compound	symmetry	system	functional	result
calcium hexafluorotitanate	No. 225	-	DFT-HSE06	theoretical band-gap energy 7.1 eV
MgZn3S4	P-43m	-	r2SCAN with independent particles and HSE06's gap	Abbe number Vd 20.6; spread of the absorption onset energy E_onset between polarisations 0.00 eV; ion-clamped dielectric constant within the independent-particle approximation (IPA) 4.85; maximum theoretical power conversion efficiency (PCE) of a solar absorber layer 500 nm thick 0.9 %; optical absorption coefficient α at 589 nm 0.00 per μm
Na2CuGaO4	No. 10	-	r2SCAN+U	rigidity modulus 84 GPa; elastic modulus 208 GPa
Zn3BeS4	No. 121	-	r2SCAN with independent particles and HSE06's gap, where absorption reaches 1 per μm	photon energy at α = 1 × 10⁴ cm⁻¹ 3.96 eV
CoNi3Si8 (100)	No. 221	spin-paired calculation	DFT-r2SCAN	work function φ 4.6 eV
calcium zirconium borate	No. 148	-	DFT-r2SCAN	ρ_calc 3.65 g/cm³; decomposition energy ΔEd (compound minus competing phases) 6 meV atom⁻¹; cohesive energy 6.86 eV/atom
CuMg2GaS4	No. 121	-	DFT-r2SCAN	rigidity modulus 27 GPa; elastic modulus 71 GPa
L12 YPt3	Pm-3m	-	the bands' velocities (r2SCAN, with PBEsol's spin-orbit correction)	plasma frequency ωp (r²SCAN, with any spin-orbit correction) 4.57 eV